Computed values

Compound & Space group & Theory & Result \\
\hline
InSi23 & #223 & r2SCAN & mean atoms-in-molecules (AIM) basin volume for In 21.3 Å^3; mean atoms-in-molecules (AIM) basin volume for Si 21.4 Å^3 \\
Y2GaAl2 & #12 & r2SCAN & EFG tensor eigenvalue V_zz for Ga 3.12 ×10²¹ V/m²; η of the EFG at Ga 0.18; Ga quadrupolar coupling constant C_Q (absolute value) 12.9 MHz; maximum gallium nuclear quadrupole resonance (NQR) frequency 6.48 MHz \\
TiAgAl & Imma & r2SCAN & reflectance (λ = 450 nm) 44 %; reflectance (λ = 550 nm) 51 %; reflectance (λ = 633 nm) 56 %; reflectance (λ = 650 nm) 57 % \\
Y2CuAl7 & #99 & r2SCAN & EFG tensor eigenvalue V_zz for Cu 0.51 ×10²¹ V/m²; η of the EFG at Cu 0.00; Cu quadrupolar coupling constant C_Q (absolute value) 2.71 MHz; maximum copper nuclear quadrupole resonance (NQR) frequency 1.36 MHz \\